Computed values

formula & symmetry & method & density [g/cm3] & mean NN distance [angstrom] & lattice parameter along the a axis [angstrom] & c lattice constant [angstrom] & ⟨dNN⟩ (Ag site, 2-fold coordination) [angstrom] \\
\hline
AgBa2O2Cl & R-3m & DFT (PBEsol) & 4.954 & 2.393 & 4.210 & 29.49 & 2.006 \\